First-principles data

ZrNbAlC in P6_3mc, hexagonal by r2SCAN -> unscreened Drude plasma frequency ħω_p 3.66 eV, lowest bare plasma energy over all polarisations 3.52 eV, energy of the lowest-lying plasmon 18.03 eV, αs (opaque sample) 49 %, VLT (10 nm film) 27 %, hyperbolic spectral bandwidth Δ(ħω) 0.00 eV